First-principles data

| Formula | Space group | Case | Method | Result | expt. |
|---|---|---|---|---|---|
| orthorhombic Mn$_{5}$Co$_{6}$Si | #71 | (001)-plane biaxial strain: +1.5% | DFT (r2SCAN) | electronic density of states near the Fermi level (within about 0.4 eV) 0.578 states/eV per atom; DOS spin polarization near E$_{F}$ 71.14 %; maximum site-projected spin moment 3.130 μB | - |
| hexagonal MoC (molybdenum monocarbide) | #194 | same cell size and shape as MoN | DFT-PBEsol | electronic density of states near the Fermi level (within about 0.4 eV) 0.336 states/eV per atom; G$_{H}$ 253.6 GPa; Hill-averaged Young's modulus 637.3 GPa; Poisson's ratio ν$_{H}$ in the Hill approximation 0.257; longitudinal wave speed c$_{L}$ in a polycrystal 9.215 km/s; isotropic aggregate V$_{S}$ 5.273 km/s | unstrained MoC (phase not stated): Poisson's ratio = 0.2038 (298 K, sample density 7.60 g/cm3, not fully dense) |
| Mg2Ni10As3P | C2 | +3% biaxial strain in the (010) plane, other dimensions held | HSEsol | electronic density of states near the Fermi level (within about 0.4 eV) 0.393 states/eV per atom; strain energy E$_{s}$ 23.54 meV/atom; avg. in-plane stress (+ = tension) 9.296 GPa | - |
| VNi3Se4 | Imm2 | - | DFT-PBEsol | electronic density of states near the Fermi level (within about 0.4 eV) 0.795 states/eV per atom; DOS spin polarization near E$_{F}$ 1.34 %; maximum site-projected spin moment 0.752 μB; ΔE relative to the P-43m configuration 65.91 meV/atom | - |
| monoclinic Ba$_{5}$YN$_{6}$ | #12 | - | DFT (r2SCAN) | electronic density of states near the Fermi level (within about 0.4 eV) 1.144 states/eV per atom | - |
| monoclinic Hf$_{4}$ZrS$_{8}$Te$_{2}$ | #12 | under 1 GPa pressure | SCAN+rVV10 | electronic density of states near the Fermi level (within about 0.4 eV) 0.164 states/eV per atom | - |
| C₁₂H₁₂Br₂Cl₂AuN₂ | P-1 | - | HSE06+D3(BJ) | electronic density of states near the Fermi level (within about 0.4 eV) 0.091 states/eV per atom | - |
| rhombohedral Ba$_{4}$AgAu$_{2}$Bi | #160 | R3m-ordered, unlike-pair fraction 50% | GAM | electronic density of states near the Fermi level (within about 0.4 eV) 0.647 states/eV per atom | - |